DFT results

tetragonal Au2 Pd1 (I4/mmm, tetragonal), Pd_i (q = 0) defect, supercell of 27 atoms by PBE -> largest shift of a host atom 1.120 Å
orthorhombic Cu1 Ir1 Ni1 Ru1(110) slab (Pmm2, orthorhombic), 8.7 Å thick film by LDA (remark: doubtful: it includes the strain energy of another functional's geometry) -> surface energy 2.86 J/m2